Computed values

We ran r2SCAN+rVV10 on PaRb2I2Cl4 (I4/mmm) and found that its magnetic moment is 0.00 μB per atom.
We ran HSE06 on C13H9N2O3ReS (P-1) and found that its calculated minimum direct energy gap is 2.48 eV, its calculated band gap in the presence of spin-orbit coupling is 2.45 eV and its calculated minimum direct band gap with spin-orbit coupling is 2.46 eV.
We ran r2SCAN on the lithium calcium neptunium fluoride Li2CaNpF8 (C2) and found that its Li–F nearest-neighbor distance is 1.89 Å, its Np–F nearest-neighbor distance is 2.24 Å and its Ca–F nearest-neighbor distance is 2.31 Å.
We ran r2SCAN+U on the plutonium tantalum oxide PuTa2O7 (C2/m) and found that its number of electrons in occupied 6d states per Pu atom is 1.2, its centroid of the occupied Pu 6d PDOS (E_VBM = 0) is -3.50 eV, its number of electrons in occupied 5f states per Pu atom is 4.7, its centroid of the occupied Pu 5f PDOS (E_VBM = 0) is -1.25 eV, its number of electrons in occupied 5d states per Ta atom is 2.3 and its centroid of the occupied Ta 5d PDOS (E_VBM = 0) is -4.16 eV.
When the magnesium iridium antimonide MgIrSb (Pnma) is calculated with r2SCAN, the cell volume per atom is 19.1 A^3/atom.
We ran r2SCAN+rVV10 on C30H22Cl2N2O4Pt (P-1) and found that its CBM effective mass is 5.40 m_0.
When YSc(BO3)2 (R-3) is calculated with r2SCAN shifted to the HSE06 gap, the refractive index n (λ → ∞) is 1.77, the optical dielectric constant is 3.15, the index of refraction at 589 nm is 1.79, the static electronic birefringence is 0.058, the optical birefringence at 589 nm is 0.060 and the Abbe number is 58.
When the sodium cerium uranium selenide Na2CeUSe4 (P2/m) is calculated with r2SCAN+rVV10, the magnitude of the Ce spin magnetic moment with spin-orbit coupling is 1.01 Bohr magnetons and the magnitude of the U spin magnetic moment with spin-orbit coupling is 2.49 Bohr magnetons.
When Cs2UNp2S6 (C2/m) is calculated with r2SCAN+rVV10, the effective density of states in the valence band at 300 K is 5.3e+19 cm^-3, the splitting between the top valence band and the next same-spin band is 0.26 eV and the energy spacing ΔE between the α- and β-spin valence-band tops is 2.20 eV.
We ran r2SCAN on Nb4SiC3 MAX phase and found that its ρλ along the worst axis is 15.5 ×10⁻¹⁶ Ω m².
When the copper cadmium arsenide Cu7Cd4As (Pnnm) is calculated with r2SCAN, the V_zz at the As nucleus is -3.43 ×10²¹ V/m², the EFG asymmetry parameter η at the As site is 0.03, the As NQCC (absolute value) is 25.8 MHz and the highest NQR transition frequency for As is 12.9 MHz.
We ran r2SCAN on intermetallic TiPdZn (P6_3/mmc) and found that its width of the energy range where the principal components of Re ε differ in sign is 0.00 eV and its avg. Im ε_inter for λ from 800 to 2500 nm is 43.
When CdCu2SiTe2S2 (C2) is calculated with r2SCAN, the Pugh's ratio B/G is 2.44, the longitudinal sound velocity is 4.38 km/s, the transverse elastic wave velocity v_t is 2.26 km/s, the Debye sound velocity v_D is 2.53 km/s, the θ_D is 264 K and the κ_min is 0.61 W/mK.
We ran r2SCAN on Zn2GeSe4 (I-4) and found that its centroid of the occupied Se 4p PDOS (E_VBM = 0) is -2.43 eV.
We ran r2SCAN on Ag2Ga5Al5 (C2/m) and found that its ρλ along the worst axis is 15.3 ×10⁻¹⁶ Ω m².
When the magnesium molybdenum fluoride MgMoF5 (C2/c) is calculated with r2SCAN+U, the average on-site plus induced spin moment μ_s per Mo is 3 Bohr magnetons.
When Mn2ScSiC (Cmcm) is calculated with r2SCAN, the μ_0M_s is 0.60 T and the spin polarization of the density of states at the Fermi level is -6 %.
We ran r2SCAN+rVV10 on the zinc aluminum antimonide ZnAlSb2 (I-42d) and found that its density of states at the Fermi level with spin-orbit coupling is 0.51 per eV per atom.
We ran r2SCAN on V2MoGe6 (C222) and found that its elastic constant C44 is 115 GPa, its elastic constant C55 is 118 GPa and its elastic constant C66 is 112 GPa.
When the titanium vanadium carbide TiV2C (Cmcm) is calculated with r2SCAN, the elastic shear modulus is 123 GPa, the Young's modulus E is 313 GPa, the Poisson's coefficient ν is 0.27, the crystal density is 5.87 g cm⁻³, the modulus of hydrostatic compression is 225 GPa and the universal anisotropy index A^U is 0.29.
When the sodium zirconium bromide Na2ZrBr6 (R-3) is calculated with r2SCAN+rVV10, the ab-plane effective electron mass is 3.4 m_0 and the electron effective mass along c is 20 m_0.
We ran r2SCAN+rVV10 on the rubidium holmium thulium sulfide Rb2HoTmS4 (P2/m) and found that its cell volume per atom is 26.3 A^3/atom.
When intermetallic CoRh2Zn (P4/mmm) is calculated with r2SCAN, the elastic shear modulus is 85.5 GPa, the Young's modulus E is 225 GPa, the Poisson's coefficient ν is 0.32, the crystal density is 10.4 g cm⁻³, the modulus of hydrostatic compression is 207 GPa and the universal anisotropy index A^U is 0.95.
We ran r2SCAN on intermetallic Pd3Cu3Au2 (Pmmm) and found that its E_form is -0.11 eV per atom.